Computed values

- wurtzite-derived BeSiN2, S at the N position (SN) (site 2 of 2), 1/32 substitution: DFT-PBEsol (remark: doubtful: the cell isn't fully relaxed) net spin moment of the cell 1 μB, largest spin moment on one atom 0.098 μB
- Mn2FeTaO6 (R3, #146), neutral Fe vacancy (VFe), 40-atom supercell: PBEsol+SOC (remark: doubtful: the moment doesn't fit the electron count, so bands are partly filled on this k-mesh) net spin moment of the cell 15.89 μB, largest spin moment on one atom 4.336 μB, largest orbital moment on one atom, in size 0.037 μB
- Nb2WMoSe8 (P3m1, #156), Cr at the Nb position (CrNb) (site 1 of 2), 1/8 substitution: r2SCAN+rVV10 (remark: doubtful: two programs disagree under rVV10) net spin moment of the cell 6.237 μB
- Bi12SnO20 (I23, #197), P at the O position (PO) (3-fold site), 1/20 substitution: mBJ net spin moment of the cell 1 μB, largest spin moment on one atom 0.402 μB